First-principles data

Compound; Space group; System; Method; Remark; Result
CdZnSn2Sb4; I-4; holes; r2SCAN + SOC; The undoped crystal's own electrons and holes change the coefficient by 10 μV/K or more up to 10¹⁹ per cm³ at 300 K, up to 10¹⁹ at 600 K and up to 10²⁰ at 900 K, and the second set's often at heavier doping and lower temperature too. Those values, of which some even have their sign reversed, hang on the gap, and on giving electrons and holes the same relaxation time. r2SCAN usually makes a gap too narrow; "peak relaxation-time-normalized power factor at 300 K with S at least 100 μV K⁻¹ in absolute value 3.5 ×10¹⁰ W/(m K² s); peak relaxation-time-normalized power factor at 600 K with S at least 100 μV K⁻¹ in absolute value 13 ×10¹⁰ W/(m K² s); peak relaxation-time-normalized power factor at 900 K with S at least 100 μV K⁻¹ in absolute value 32 ×10¹⁰ W/(m K² s)"
Cd(CH4N2S)2(SCN)2; P-1; -; r2SCAN+rVV10; -; constant-volume specific heat capacity at 298 K 0.805 J/(g K)
As2BaMg2O8; R-3; calculated at 300 K; r2SCAN; -; "cutoff frequency for 50% of the phonon heat transport in 100 nm grains 108 cm⁻¹; cutoff frequency for 90% of the phonon heat transport in 100 nm grains 340 cm⁻¹"
Mo3Te4Se2; P3m1; -; r2SCAN+rVV10; has imaginary modes; "largest imaginary phonon frequency -9 cm⁻¹; maximum phonon frequency 337 cm⁻¹"